First-principles data

ScGaO3 in R3c | CHGNet 0.3.0 (machine-learned potential) | volume per atom: 11.0 A^3/atom
Li2HCl in P4/mbm | PET-OMAD-S (machine-learned potential) | volume per atom: 13.5 A^3/atom
MgCd2ZnSe4 in Pm | PET-OMat-S (machine-learned potential) | volume per atom: 27.5 A^3/atom
Sr3Zr3Co2Ni2 in Cm, +0.5% biaxial strain in the (100) plane | PET-OMat-S (machine-learned potential) | volume per atom: 23.9 A^3/atom